When the reaction Rh(cod)(Cp)* → Rh(Cp)* + cod* on Rh(111) precovered with 1.3 (Cp) per nm² (1.57 nm² cell, cod: 1,5-cyclooctadiene) is calculated with rev-vdW-DF2 (remark: DFT didn't follow the whole path), the breaking Rh-C bond distance at the TS is 2.15 Å, the modulus of the imaginary harmonic frequency of the transition structure on a rigid slab is 182 cm^-1, the q_ads(TS), net Bader charge is 0.10 e and the zero-point energy correction to the forward activation energy is -0.14 eV. When the In_P point defect near the Al2O3/In-terminated InP(001) heterointerface (7.8 Å into the InP from interface 2, the lower cation-terminated (001) face of InP against Al2O3, at a site bonded to 4 In) is calculated with HSE06 hybrid DFT (remark: one site in one model; a metastable level; includes a wider rearrangement of the stack; this method missed its lab check), the +3/+2 CTL relative to the InP VBM is 0.09 eV, the depth of the (+3/+2) level below the InP conduction band minimum is 1.23 eV, the thermodynamic transition level ε(+3/+2) relative to the valence band maximum of amorphous Al2O3 is 1.33 eV and the Ec − E(+3/+2), amorphous Al2O3 is 4.11 eV. We ran DFT (PBEsol) on the band of the N-C stretch of CH3 bonded to N (mixed with the C-C stretch of CH3 bonded to C; the lower in wavenumber of 2 such; one mode per cell) at the reacting site after the step Hf(NEtMe)4 → Hf(NEtMe)3* + NEtMe* on clean β-Si3N4(0001) surface (computational cell 1.5 nm² in area) (remark: not checked against measurements; the product may have lower forms; rough, from few k-points) and found that its IR band intensity per simulation cell (sum over both field directions parallel to the surface) is 23 km/mol. When monolayer CuGaP2S6 with a CuInP2S6-type structure (antipolar, alternating rows of cells oppositely polarized, at the polar structure's cell) is calculated with DFT-LDA (remark: not checked against measurements), the energy relative to the polar phase is -41.1 meV per 10-atom cell. We ran r2SCAN on r2SCAN+rVV10 geometries on 2H-MoTe2:Zr (P63/mmc, [Zr] = 5.4×10²⁰ cm⁻³, 4.17% of Mo sites) (bulk layered crystal, periodic neutral dopants, undoped r2SCAN+rVV10 lattice, site symmetry mm2, no SOC) (remark: not checked against measurements; another form is close in energy, and other methods may prefer it; its carriers are neither clearly free nor bound; the valence band edge is ill-defined) and found that its theoretical average majority-spin in-gap impurity band energy relative to the VBM is 0.80 eV, its theoretical lower edge of the majority-spin in-gap impurity band relative to the VBM is 0.63 eV, its theoretical height of the majority-spin in-gap dopant band top above the VB edge is 0.90 eV, its fractional occupation of the majority-spin impurity band in the band gap is 0.0 %, its Zr site-projected character of the majority-spin impurity band (IB) within the bandgap is 1 % and its weight on the first coordination shell of Zr of the majority-spin impurity band (IB) within the bandgap is 5 %. We ran rev-vdW-DF2 on the band of the O-H stretch of OH bonded to Si (one mode per cell) at the reacting site after the step O-HfI3* + H → O-HfI2* + HI (earlier: HfI4 binds at O-H and loses I as HI) on α-cristobalite SiO2(101) with 4.9 single silanols per nm² (1.6 nm² cell) (remark: not checked against measurements; the product may have lower forms) and found that its surface-normal component of the infrared intensity per cell is 41 km/mol. We ran PBEsol on rescaled r2SCAN geometries on Br at a vacancy trap site in W (#223) (lowest in energy of the symmetry-distinct W sites) (remark: not checked against measurements) and found that its log10 of the vacancy-to-host-atom ratio at which half of the bromine is trapped at 100 °C is -107.4, its log10 of the vacancy-to-host-atom ratio at which half of the bromine is trapped at 400 °C is -59.9 and its log10 of the vacancy-to-host-atom ratio at which half of the bromine is trapped at 800 °C is -37.8. When Ga on B's site beside an adatom of H in free-standing monolayer h-BN is calculated with rev-vdW-DF2 (remark: depends on the cell's size; not checked against measurements), the complex binding energy (neutral defects, energy cost of separating the pair) is 1.98 eV.